Simulation summary

Crystal; Space group; Functional; Remark; Result
Ce2MgNi2; P4/mbm; r2SCAN meta-GGA; -; "shear modulus G 27 GPa; Young's modulus (Y) 71 GPa"
Ta4SiTe4(130); #55; r2SCAN+rVV10; perhaps lowered by a distortion; surface energy 0.17 J/m²